First-principles data

optB88-vdW//rev-vdW-DF2 gives the reaction Rh(EtCp)(chd)* → Rh(EtCp)* + chd* on Rh(211) (chd: 1,3-cyclohexadiene) (remark: the same calculation in rev-vdW-DF2 missed its lab check; an adsorbate's ring lies on the surface, and has nearly left its metal; DFT didn't follow the whole path) an activation barrier relative to the adsorbed reactant of 0.06 eV. optB88-vdW//rev-vdW-DF2 predicts that the reaction Ru(Me-amd)2(CO)2* → Ru(CH3NC(CH3)NCH2)(Me-amd)(CO)2* + H* on Ru(0001) precovered with 5.0 CH3 per nm² (1.59 nm² cell, Me-amd: N,N'-dimethylacetamidinate) (remark: the same calculation in rev-vdW-DF2 missed its lab check on clean surfaces' barriers) has an activation barrier relative to the adsorbed reactant of 0.68 eV. RPBE//rev-vdW-DF2 gives the reaction Ir(acac)(CO)2* → Ir(acac)(CO)* + CO* on Ir(111) precovered with 5.0 C2H5 per nm² (1.61 nm² cell, acac: acetylacetonate) (remark: the reactant is unbound in this method, so this means little) an activation barrier relative to the adsorbed reactant of 0.25 eV. RPBE//rev-vdW-DF2 gives the dissociation of adsorbed N2H4 into adsorbed NH2NH and H on N(CH3)2-precovered Mo(321) (3.6 N(CH3)2 per nm²) (1.11 nm² of surface per periodic cell) an activation barrier relative to the adsorbed reactant of 0.59 eV, a transition-state energy relative to the separately adsorbed products of 1.94 eV and a change in transition-state energy from the clean surface, with both energies relative to the gas of 0.93 eV.